Computed values

crystal  space group  system  method  result
HfSnS3Te  P3m1, no. 156  lattice fixed to that of TiSnS3Te  HSE06+D3(BJ)  calculated energy band gap 0.0 eV
Ti3Cu3SiGe2  P-62m, no. 189  -  r2SCAN+D3(BJ)  formation enthalpy -0.5 eV per atom
Ca2AgZn3  R-3m, no. 166  -  HSE06  D(E) averaged from about 0.2 eV below to about 0.2 eV above E_F 0.458 states/eV per atom
HfTi3CN  Amm2, no. 38  -  PET-MAD-S 1.6 (machine-learned potential)  formation enthalpy -1.1 eV per atom